Simulation summary

Janus SnSSe in P3m1 by PBE+D3(BJ) (remark: doubtful) -> low-frequency dielectric constant 18
Al2PAs in R3m, at 3 GPa by DFT (PBEsol) -> low-frequency dielectric constant 11